First-principles data

Crystal; Space group; System; Functional; Remark; Result
CdHgZn2S4; I-42m, No. 121; -; DFT-HSE06; -; calculated direct band gap 2.044 eV
Pb8Se5STe2; F222; -; PET-MAD-S 1.6 (machine-learned potential); -; cell volume per atom 30.7 Å3/atom
FeV2S6; C2/m; -; optB88-vdW; doubtful; density of states within about 0.2 eV of the Fermi energy 0.405 states/eV per atom
Sb4Te3; R-3m, No. 166; -1.5% equibiaxial strain in (0001); r²SCAN+D3(BJ); -; lattice strain perpendicular to the (0001) planes 1.995 %
LaCuSeSO8; P3m1, No. 156; -; DFT-r2SCAN; -; "mass density 4.302 g/cm3; average nearest-neighbor distance 1.696 Å; a-axis lattice constant 5.329 Å; c-axis length 6.930 Å; mean Cu-site bond distance (CN = 6) 2.169 Å"
Hf3Zr3GeSi2; P-62m, No. 189; +1% equibiaxial strain in (11-20); PET-OMat-S (machine-learned potential); -; "E_strain 2.284 meV per atom; avg. in-plane stress (+ = tension) 1.858 GPa"
CuNi2Se4; C2/m, No. 12; -; DFT-HSE06; -; density of states within about 0.2 eV of the Fermi energy 0.442 states/eV per atom
zirconium trisulphide; P21/m, No. 11; +4.5% shear, axes [001] and [010]; GFN1-xTB (tight binding); doubtful: it relaxed to a cell whose proportions differ from the given one's by over 8%; conduction-band effective mass 0.89 m0